Relaxed structures from a DFT study of NHNH adsorbed on Ir(100)

They can include metastable forms and reference structures, such as a clean host or a free molecule. Learned potentials proposed many of the starting structures, and made any amorphous part.

A slab (H2Ir80N2), relaxed in rev-vdW-DF2 with the first 48 atoms held:
84
Lattice="10.9144 0 0 0 10.9144 0 0 0 22.5" pbc="T T F"
Ir 0 0 6
Ir 2.729 0 6
Ir 5.457 0 6
Ir 8.186 0 6
Ir 0 2.729 6
Ir 2.729 2.729 6
Ir 5.457 2.729 6
Ir 8.186 2.729 6
Ir 0 5.457 6
Ir 2.729 5.457 6
Ir 5.457 5.457 6
Ir 8.186 5.457 6
Ir 0 8.186 6
Ir 2.729 8.186 6
Ir 5.457 8.186 6
Ir 8.186 8.186 6
Ir 1.364 1.364 7.929
Ir 4.093 1.364 7.929
Ir 6.822 1.364 7.929
Ir 9.55 1.364 7.929
Ir 1.364 4.093 7.929
Ir 4.093 4.093 7.929
Ir 6.822 4.093 7.929
Ir 9.55 4.093 7.929
Ir 1.364 6.822 7.929
Ir 4.093 6.822 7.929
Ir 6.822 6.822 7.929
Ir 9.55 6.822 7.929
Ir 1.364 9.55 7.929
Ir 4.093 9.55 7.929
Ir 6.822 9.55 7.929
Ir 9.55 9.55 7.929
Ir 0 0 9.859
Ir 2.729 0 9.859
Ir 5.457 0 9.859
Ir 8.186 0 9.859
Ir 0 2.729 9.859
Ir 2.729 2.729 9.859
Ir 5.457 2.729 9.859
Ir 8.186 2.729 9.859
Ir 0 5.457 9.859
Ir 2.729 5.457 9.859
Ir 5.457 5.457 9.859
Ir 8.186 5.457 9.859
Ir 0 8.186 9.859
Ir 2.729 8.186 9.859
Ir 5.457 8.186 9.859
Ir 8.186 8.186 9.859
Ir 1.367 1.364 11.809
Ir 4.093 1.364 11.817
Ir 6.819 1.364 11.809
Ir 9.55 1.364 11.817
Ir 1.357 4.085 11.827
Ir 4.093 4.093 11.815
Ir 6.829 4.085 11.827
Ir 9.55 4.098 11.823
Ir 1.366 6.822 11.811
Ir 4.093 6.822 11.817
Ir 6.82 6.822 11.811
Ir 9.55 6.822 11.815
Ir 4.093 9.55 11.815
Ir 9.55 9.546 11.823
Ir 1.357 9.558 11.827
Ir 6.829 9.558 11.827
Ir 2.736 2.731 13.637
Ir 5.45 2.731 13.637
Ir 0.003 5.468 13.639
Ir 2.729 5.461 13.638
Ir 5.457 5.461 13.638
Ir 8.182 5.468 13.639
Ir 0.003 8.175 13.639
Ir 2.729 8.182 13.638
Ir 5.457 8.182 13.638
Ir 8.182 8.175 13.639
Ir 2.736 10.912 13.637
Ir 5.45 10.912 13.637
Ir 0.047 2.743 13.71
Ir 8.139 2.743 13.71
Ir 0.047 10.9 13.71
Ir 8.139 10.901 13.71
N 9.551 0.638 15.1
N 9.55 2.089 15.1
H 9.552 0.262 16.056
H 9.552 2.465 16.056

A slab (H2Ir80N2), relaxed in rev-vdW-DF2 with the first 48 atoms held:
84
Lattice="10.9144 0 0 0 10.9144 0 0 0 22.5" pbc="T T F"
Ir 0 0 6
Ir 2.729 0 6
Ir 5.457 0 6
Ir 8.186 0 6
Ir 0 2.729 6
Ir 2.729 2.729 6
Ir 5.457 2.729 6
Ir 8.186 2.729 6
Ir 0 5.457 6
Ir 2.729 5.457 6
Ir 5.457 5.457 6
Ir 8.186 5.457 6
Ir 0 8.186 6
Ir 2.729 8.186 6
Ir 5.457 8.186 6
Ir 8.186 8.186 6
Ir 1.364 1.364 7.929
Ir 4.093 1.364 7.929
Ir 6.822 1.364 7.929
Ir 9.55 1.364 7.929
Ir 1.364 4.093 7.929
Ir 4.093 4.093 7.929
Ir 6.822 4.093 7.929
Ir 9.55 4.093 7.929
Ir 1.364 6.822 7.929
Ir 4.093 6.822 7.929
Ir 6.822 6.822 7.929
Ir 9.55 6.822 7.929
Ir 1.364 9.55 7.929
Ir 4.093 9.55 7.929
Ir 6.822 9.55 7.929
Ir 9.55 9.55 7.929
Ir 0 0 9.859
Ir 2.729 0 9.859
Ir 5.457 0 9.859
Ir 8.186 0 9.859
Ir 0 2.729 9.859
Ir 2.729 2.729 9.859
Ir 5.457 2.729 9.859
Ir 8.186 2.729 9.859
Ir 0 5.457 9.859
Ir 2.729 5.457 9.859
Ir 5.457 5.457 9.859
Ir 8.186 5.457 9.859
Ir 0 8.186 9.859
Ir 2.729 8.186 9.859
Ir 5.457 8.186 9.859
Ir 8.186 8.186 9.859
Ir 1.365 1.371 11.806
Ir 4.092 1.366 11.811
Ir 6.823 1.361 11.831
Ir 9.551 1.365 11.835
Ir 1.375 4.104 11.796
Ir 4.107 4.097 11.808
Ir 6.845 4.067 11.843
Ir 9.557 4.093 11.806
Ir 1.369 6.836 11.808
Ir 4.096 6.825 11.817
Ir 6.818 6.811 11.811
Ir 9.552 6.821 11.811
Ir 4.083 9.546 11.811
Ir 1.338 9.574 11.843
Ir 6.824 9.552 11.827
Ir 9.547 9.551 11.831
Ir 2.726 0.008 13.637
Ir 5.41 -0.001 13.632
Ir 2.739 2.74 13.63
Ir 5.446 2.731 13.643
Ir 0.054 2.782 13.617
Ir 0.012 5.468 13.63
Ir 2.732 5.46 13.63
Ir 5.457 5.454 13.637
Ir 8.194 5.455 13.637
Ir 8.185 8.139 13.632
Ir 0.003 8.175 13.643
Ir 2.725 8.186 13.637
Ir 5.446 8.175 13.642
Ir 0.06 0.044 13.735
Ir 8.23 2.789 13.735
Ir 8.029 10.757 13.792
N 9.517 0.328 15.178
N 8.515 1.331 15.178
H 7.98 1.324 16.055
H 9.509 10.706 16.054
